First-principles data

Task: estimate the r²SCAN result for gamma-AlTi [P4/mmm, no. 123].
Answer: atomic volume 16.1 Å3/atom